DFT results

| formula | space group | case | method | remark | result | measured |
|---|---|---|---|---|---|---|
| MgCu5 | C2/m | - | PET-OMAD-S (machine-learned potential) | - | Voigt–Reuss–Hill shear modulus 45.85 GPa; Young's modulus (Voigt–Reuss–Hill average) 121.7 GPa; ν (Hill average) 0.327; isotropic aggregate VP 4.810 km s⁻¹; transverse sound velocity vt of the polycrystalline aggregate 2.440 km s⁻¹; ΘD (elastic) 352.8 K | - |
| Ir2CoNi | I4/mmm | - | HISS | - | density of states within about 0.4 eV of the Fermi energy 0.371 states/eV per atom; spin polarization near EF -31.38 %; largest local magnetic moment (spin contribution) 2.352 Bohr magnetons | - |
| D022 vanadium trialuminide | - | - | LDA | - | density of states within about 0.2 eV of the Fermi energy 0.253 states/eV per atom; mean magnitude of the group velocity on the Fermi surface 2.050 10⁵ m/s | - |
| silver(II) hexafluoroantimonate | P-1 | nanosheet, 1-layer | r2SCAN+D3(BJ) | - | energy of cleavage 0.2 J m⁻² | - |
| Pd3Bi2S2 | I2_13 | neutral bismuth self-interstitial (Bi_i), 28-atom supercell, elemental reference states | HSE06 | doubtful: it includes the strain energy of another functional's geometry | formation energy E_f 2.8 eV | - |
| BaPb2Ti3O9 | Pm | neutral barium on the lead site (Ba_Pb) (site 1 of 2), periodic cell with 30 atoms | r2SCAN | - | mean outward relaxation of the nearest neighbours around the defect 0.026 Å; largest displacement magnitude among host-lattice atoms 0.048 Å | - |
| Be3HgMgZnTe6 | Cm | - | HSEsol | - | mh* (harmonic average over directions) 0.391 m₀ | - |
| In3Se2S2 | C2/m | - | PBEsol | - | theoretical band gap 0.0 eV | - |
| HfSnSSe3 | Pm | - | MS-B86bl | doubtful: it includes the strain energy of another functional's geometry | formation energy per atom -0.8 eV/atom | - |
| In3Ga2As4Sb(010) surface | Cm | thickness t = 4.2 Å | HISS | - | conduction band minimum below the vacuum level 3.4 eV | - |
| MnFeAl | P4/nmm | - | N12 | - | atomic volume 11 Å³/atom | - |
| Nb3WC4(11-20) surface | R-3m | thickness t = 4.7 Å | PBEsol | - | surface energy σ 3.3 J m⁻² | - |
| CrVO4-type PVO4 | Cmcm | neutral V vacancy, 36-atom cell | HSE06 | not the ground state; doubtful | theoretical widest DOS gap near the Fermi level EF 2.092 eV | - |
| SrZnC2N4 | P2_1/m | neutral carbon on the zinc site (C_Zn), periodic cell with 32 atoms | DD-r2SCANH | - | theoretical widest DOS gap near the Fermi level EF 4.556 eV; theoretical gap between the highest occupied and lowest unoccupied levels 4.556 eV | - |
| NiAu4Ag(110) surface | P4/mmm | thickness t = 8.1 Å | HSEsol | - | density of states within about 0.2 eV of the Fermi energy 0.318 states/eV per atom | - |
| LiScPdSn | F-43m | lead-for-tin substitution (Pb_Sn), 1 in every 8 substituted | mBJ | - | theoretical widest DOS gap near the Fermi level EF 0.407 eV; theoretical gap between the highest occupied and lowest unoccupied levels 0.407 eV | - |
| Y2Pd4GaGe3 | C222 | bismuth-for-germanium substitution (Bi_Ge) (4-fold site), 1 in every 9 substituted | HSEsol | - | density of states within about 0.4 eV of the Fermi energy 0.390 states/eV per atom | - |
| Cs2HfBrCl4I | I4mm | - | vdW-DF-cx | doubtful | CBM effective mass 1.63 m₀ | - |
| La4Au3Ag | Pm | hafnium-for-lanthanum substitution (Hf_La) (site 4 of 4), 1 in every 16 substituted | r2SCAN+SOC | - | density of states within about 0.4 eV of the Fermi energy 0.822 states/eV per atom | - |
| SrMgTiPt2 | I-4m2 | Ca substituting for Mg, 1 in 5 | r2SCAN | - | density of states within about 0.4 eV of the Fermi energy 0.818 states/eV per atom | - |
| MoMnGaN | P-3m1 | - | r2SCAN | - | density of states within about 0.4 eV of the Fermi energy 0.625 states/eV per atom; spin polarization near EF -28.96 %; largest local magnetic moment (spin contribution) 2.249 Bohr magnetons | - |
| VRu3 | Pm-3m | (111) surface, 13.0 Å film | rMS-RPBEl | - | density of states within about 0.2 eV of the Fermi energy 1.057 states/eV per atom | - |
| Zr3CoGe2 | Pnma | (001) surface, 5.2 Å film | HSE06 | - | density of states within about 0.2 eV of the Fermi energy 0.555 states/eV per atom | - |
| Heusler FeCo2Ge | Fm-3m | Pb substituting for Ge, 25% Pb | LAK | - | density of states within about 0.4 eV of the Fermi energy 0.195 states/eV per atom; spin polarization near EF 51.22 %; net spin magnetisation per cell 24 Bohr magnetons; largest local magnetic moment (spin contribution) 3.175 Bohr magnetons | - |
| Ba3Rh2BiO9 | P-3m1 | neutral O interstitial, 30-atom cell, from the pure elements | MACE-MPA-0 (machine-learned potential) | - | formation energy E_f 0.1 eV | - |
| Mg2Pt9Ni | P4/mmm | neutral platinum vacancy (V_Pt) (site 4 of 4), periodic cell with 48 atoms | r2SCAN | doubtful | net spin magnetisation per cell 5.421 Bohr magnetons | - |
| NbMo5PtAg | Pmm2 | gold-for-silver substitution (Au_Ag), 1 in every 4 substituted | vdW-DF | - | density of states within about 0.4 eV of the Fermi energy 1.005 states/eV per atom | - |
| tantalum(001) surface | Im-3m | thickness t = 14.8 Å | EAM (force field) | - | surface energy σ 2.3 J m⁻² | Ta (bcc, Im-3m): mean surface energy = 2.8 J/m² |
| tetragonal scheelite bismuth vanadate | - | sulfur-for-oxygen substitution (S_O), dopant: S, 3.12% | HSE06 | - | theoretical widest DOS gap near the Fermi level EF 2.812 eV; theoretical gap between the highest occupied and lowest unoccupied levels 2.812 eV | - |
| Ti2TaMoC3 | P-1 | - | HSE06 | - | formation energy per atom -0.7 eV/atom | - |
| TiVGe | P4/nmm | - | MACE-MPA-0 (machine-learned potential) | - | wavenumber of the lowest-lying optical phonon at the Brillouin zone centre (negative if imaginary) 118.6 cm^-1 | - |
| Sc3FeC4(100) surface | Immm | thickness t = 5.0 Å | r2SCAN+rVV10 | - | net magnetic moment μ 0.4 μB per atom | - |